Within r2SCAN+rVV10, MoF6 adsorbed on hydroxylated monoclinic HfO2(-111), with 2.3 terminal OH, 2.3 bridging OH and 2.3 H2O per nm² (coverage 0.76 per nm², intact) (remark: a bond of the surface opens) is found to have a shortest bond from adsorbate F to surface Hf of 2.09 Å, a shortest bond from adsorbate Mo to surface O of 1.92 Å, a shortest hydrogen bond (O-H···F, from the surface's H to the acceptor) of 1.79 Å and a largest change in Mo-F bond length on adsorption of 0.320 Å.